Computed values

Zr6C3O2 (C2/m), Ga(i) by r²SCAN -> single-atom gallium binding energy in the host -2.12 eV, relaxation volume Ω_rel of an interstitial gallium atom 16.5 Å³, change in total cell magnetisation on addition of one gallium atom 0.00 μ_B
ε-Ag3Sn (Pmmn), interstitial Ga by r²SCAN -> single-atom gallium binding energy in the host -1.84 eV, relaxation volume Ω_rel of an interstitial gallium atom 30.7 Å³, change in total cell magnetisation on addition of one gallium atom 0.00 μ_B
Pt5Co3 (Cmmm), Ga(i) by r²SCAN (remark: with one Co atom pushed out of its site, with the framework broken) -> single-atom gallium binding energy in the host -1.19 eV
Ti4Ga2AlGe5 (I-4m2), interstitial Ga by r²SCAN (remark: with one Al atom pushed out of its site, with the framework broken) -> single-atom gallium binding energy in the host -2.05 eV